compound; space group; case; method; isotropic ¹⁷O hyperfine constant A_iso [MHz]; ¹⁷O anisotropic HFCC A_aniso (A∥ = A_iso + 2A_aniso) [MHz]; oxygen-17 quadrupole coupling constant (QCC) [MHz]; net spin within the atom's Voronoi cell [electrons]
monoclinic HfO2; P21/c; N on O's site next to Y on Hf's site, charge +3, spin 1/2, on the O site with 3 Hf at a mean 2.08 Å, about C1 symmetry, nucleus: O with 1 N at 1.36 Å and 3 Hf at 2.26 to 2.36 Å, 1.36 Å from the atom with the most spin; DD-PBE0 on HSE06 geometries; -12.8; -22.0; -12.2; 0.114